Computed values

SCAN gives AlP2Sb (space group P-4m2, no. 115) (at 2 GPa) a volume of 24 Å³ per atom.